Simulation summary

gas-phase dissociation Sc(MeCp) → Sc + MeCp by CCSD(T)//ωB97X-D3(BJ) (remark: not checked against measurements) => BDE at 0 K 3.54 eV
NbCl₅ adsorbed on the hydrogen-terminated Si₀.₅Ge₀.₅(100) surface with a (2×1) dimer reconstruction and a single H on each dimer atom, coverage 0.82 per nm², intact by HSE06-D3//r2SCAN+rVV10 (remark: not checked against measurements; one random arrangement of the alloy) => electronic adsorption energy ΔE_ads, exothermic negative -1.02 eV
a-InGaZnO₄ obtained at a quenching rate of 270 K ps⁻¹, O atom (bonded to 3 In at 2.06 to 2.13 Å), defect-free, quenched sample 2 by r2SCAN with semicore states (remark: such values missed their lab check; a learned potential made the glass) => ¹⁷O quadrupole coupling constant (C_Q) 3.54 MHz
gaseous Co(dmamp)2, dmamp: 1-dimethylamino-2-methyl-2-propoxo by ωB97M-V//PBE0-D3(BJ) => multiplicity of the most stable spin state 2
Sb substituting for one W atom at a depth of 4.4 Å in W(110) by RPBE on rescaled rev-vdW-DF2 geometries (remark: the same calculation in rev-vdW-DF2 missed its lab check on pure metals) => energy change on replacing one tungsten atom with antimony drawn from gaseous SbH₃ less 3/2 H₂, the removed atom going to solid tungsten 1.20 eV
ZnTe, Cd dopant on a Zn site, neutral, 1e20 defects/cm³ by PBEsol (partly with r2SCAN force constants) + T-matrix and Boltzmann transport (remark: the same calculation in r2SCAN missed its lab check; a lower structure may have been missed; this charge state may not be the stable one) => phonon heat conductivity at a temperature of 200 K 24.3 W/m·K, phonon heat conductivity at a temperature of 400 K 12.0 W/m·K, phonon heat conductivity at a temperature of 600 K 7.45 W/m·K
2H-WS₂, Ga dopant on a W site, with the pure elements as reservoirs by rev-vdW-DF2 with HSE06 band edges (remark: a lower state may be missing; not checked against measurements) => defect formation enthalpy with the Fermi energy at midgap 4.27 eV, favoured charge state with the Fermi energy at the middle of the band gap -1 e
a-HfO₂ slab with 6.7 surface OH per nm², dichlorobis(cyclopentadienyl)hafnium adsorbed on a full inhibitor layer of acetic acid (bound by AcOH + OH* → C2H3O2* + H2O; 6.7 per nm²), less one molecule per cell,, 1.19 nm² cell, gas at 10 Pa by transition-state theory on rev-vdW-DF2//r2SCAN+rVV10 (remark: not checked against measurements; a better pose may have been missed; one patch of a glass that a learned potential made; with estimated vibrations) => log10(equilibrium coverage) of the molecularly adsorbed species at 250 °C, as a fraction of sites and with reactions neglected -8.1
oxidative attack of the HO₂⁻ ion in water on the Si–Si bond of Si(OH)F-Si at a (100)-type edge of the hydrogen-terminated Si10 cage model of silicon, 3 further explicit waters, etchant at 1 mol/L, multistep oxidation by r2SCAN-D4/SMD//B3LYP-D4 (remark: this method missed its lab check) => G_rel of the reactant complex (RC) at 25 °C, with the infinitely separated reactants set to zero -28.4 kJ/mol, Gibbs free energy of the intermediate (adduct) relative to the separated reactants at 25 °C -28.8 kJ/mol, ΔG(TS2) vs. separated reactants (Si–O formation, Si–Si and O–O scission, H transfer, 25 °C) -41.5 kJ/mol, relative free energy of the product complex (PC) at 25 °C, with the sum of the isolated reactants set to zero -533.0 kJ/mol
oxidation of the Si–Si bond in the silicon cluster model Si(OH)₃-SiH₃ by HO₂⁻ in aqueous solution, 2 further explicit waters, etchant at 1 mol/L, multistep oxidation by LC-ωPBE-D3(BJ)/SMD//B3LYP-D4 (remark: this method missed its lab check) => Gibbs free energy of activation ΔG‡ at 25 °C for the greatest climb from the reactants or any previously reached minimum 52.3 kJ/mol, log10 of the Eyring rate constant per bond (s⁻¹) at 25 °C and 1 M etchant 3.6
GaN, Ga on the N site, net spin 3 μB at charge +1 and 2 μB at charge 0 by HISS (remark: this method missed its lab check) => charge-state transition level (+1/0) referenced to the VBM 2.51 eV, charge-state transition level (+1/0) under the CBM 1.55 eV
SiIN(CH₃)₂(ads) → SiN(CH₃)₂(ads) + I(ads) on Si-terminated C54-phase TiSi₂(111) by rev-vdW-DF2 (remark: this method missed its lab check) => energy barrier for the surface reaction from the adsorbed initial state 0.43 eV
gas-phase dissociative ionization e⁻ + PtCp(OH) → Pt(OH)⁺ + Cp + 2 e⁻ by ωB97M-V//ωB97X-D3(BJ) (remark: not checked against measurements) => thermodynamic threshold (T = 0 K) 12.35 eV
α-cristobalite SiO₂(101) slab terminated by 4.9 single Si–OH groups per nm² of surface, etch step (*O)3Sn(OH) + HF(g) + H2O(g) → (*O)3SnF + H2O(g) + H2O(g) (HF replacing OH, with H2O as the proton's relay; Sn in place of the reacting Si atom), 1.63 nm² cell by r2SCAN+rVV10 (remark: this method missed its lab check on barriers; a barrierless path may exist; a higher saddle may lie on the way; the saddle covers only a later part of the step; the saddle covers only part of the step) => reverse activation energy relative to the adsorbed products 0.08 eV
NbS (P-6m2) by HSE06 (remark: not checked against measurements) => ρ₀λ product along a (constant mean free path approximation) 9.40 ×10⁻¹⁶ Ω m², ρ₀λ product along c (constant mean free path approximation) 6.37 ×10⁻¹⁶ Ω m², ρλ averaged over directions at constant λ 8.11 ×10⁻¹⁶ Ω m²
the first transition state in the aqueous cleavage of the Si-O bond of Si(NHSiH3)(OSiH3)(OH)-OSiH3 (a cluster model of silicon oxynitride) by water, 3 further explicit waters, in pure water, associative path; at this point: Si-O forms by B3LYP-D4/C-PCM => Si–O distance to the leaving group 1.647 Å, imaginary frequency (absolute value) 92 cm⁻¹, bond-forming Si–O distance 2.271 Å, attack angle relative to the bond to the leaving group 80 °
clean (0001) surface of ruthenium, Cl atom (in C10H10ClHf; bonded to Hf, and to Ru of the surface) of reacted HfCp2Cl2 (split into C10H10ClHf (on Ru) and Cl (on Ru)), coverage 0.99 per nm² by r2SCAN ΔSCF on r2SCAN+rVV10 geometries (remark: its lab check passed, but had no case like this; other products may be lower) => chlorine 2p3/2 electron binding energy below the Fermi level after calibration against a single experimental peak 198.99 eV
gas-phase reaction Sc(acnac)3 → Sc(acnac)2 + acnac, acnac: 4-methylamino-3-penten-2-onato by a collision-limit estimate on r2SCAN-D4//PBE0-D3(BJ) (remark: not checked against measurements; the functionals disagree widely) => common logarithm of an upper bound on the high-pressure-limit rate constant in s⁻¹ at 200 °C -22.5, common logarithm of an upper bound on the high-pressure-limit rate constant in s⁻¹ at 300 °C -14.8, common logarithm of an upper bound on the high-pressure-limit rate constant in s⁻¹ at 400 °C -9.4
non-crystalline In–Ga–Zn oxide with [In]:[Ga]:[Zn] = 3:1:1, In atom (bonded to 6 O; 3.37 Å from the defect) at an O vacancy (charge +2; the missing O was bonded to 1 In and 2 Ga; nearest metals Ga at 2.0 Å, In at 2.1 Å, Ga at 2.3 Å, Zn at 2.7 Å and In at 3.4 Å) by HSE06 on r2SCAN geometries (remark: such values missed their lab check, which had only other elements; a learned potential made the glass; the sign means little, as η is near 1) => ¹¹⁵In C_Q -150 MHz
formation of [Ge(C₂O₄)(OH)₄]²⁻ and 2 H₂O from [Ge(OH)₆]²⁻ and C₂H₂O₄ in aqueous solution, ligand, in any protonation state: oxalate by r2SCAN-D4/SMD//B3LYP-D4 with no outer waters (remark: not checked against measurements, and ωB97M-V/SMD's mean absolute error on binding constants is 8.1 log units) => log10 equilibrium constant (25 °C) 25.8
CuAl2 (I4/mcm), Cl migration by the interstitial mechanism, in the slowest direction, within the (001) plane by r2SCAN+rVV10 + harmonic transition-state theory on rescaled r2SCAN geometries and vibrations (remark: not checked against measurements; most of the impurity would be trapped at vacancies, so a measured diffusivity would be lower) => log10 of the diffusion coefficient in m²/s at 100 °C -33.4, log10 of the diffusion coefficient in m²/s at 400 °C -21.2, log10 of the diffusion coefficient in m²/s at 800 °C -15.5, effective activation energy of diffusivity, −k_B d(ln D)/d(1/T), at 400 °C 2.03 eV, log10 D_0 (D_0 in m²/s, T = 400 °C) -6.0
bare α-Al2O3(0001), ordered monolayer of the sulfonic acid C12H26O3S (R-SO3H → RSO3* + H*, R = dodecyl, H* on a surface anion), 2.56 molecules per nm², 1 per cell by optB88-vdW on rev-vdW-DF2 geometries (remark: not checked against measurements) => SAM formation energy per molecule vs the unfunctionalized surface and gas-phase precursor (negative if exothermic) -4.29 eV
C (Fd-3m), recoiling C atom, bonded to 4 C, 184-atom cell at 0 K, kicked about 3° off [110], 37° from pointing at a bonded neighbour, on a line that passes 0.1 Å from the C atom 2.5 Å ahead, one trajectory after a recoil of 61.6 eV by r2SCAN (remark: not checked against measurements) => maximum potential energy along the trajectory relative to the perfect crystal 52.56 eV
the reaction Ir(Me-amd)* → Ir* + Me-amd* on Ir(111), Me-amd: N,N'-dimethylacetamidinate by r2SCAN+rVV10//rev-vdW-DF2 (remark: the same calculation in rev-vdW-DF2 missed its lab check) => energy barrier for the surface reaction from the adsorbed initial state 0.55 eV